Simulation summary

crystal & case & theory & remark & Ni 2p3/2 BE (vs. E_F, one-point calibration to experiment) [eV] \\
\hline
pristine nickel (111) substrate & surface Ni atom (bonded to 9 Ni, and to N of the adsorbate; 0.1 Å above the adsorbate-free surface's top heavy atom; one of 3 alike) beside the adsorbed product of the step Ti(NMe2)4 → Ti(NMe2)3* + NMe2*, coverage = 1.20/nm2 & PBEsol ΔSCF on r2SCAN+rVV10 geometries & its lab check passed, but had no case like this; its calibration, in a metal, may not carry over; the product may have lower forms; about the mean of a spin-split line & 852.16 \\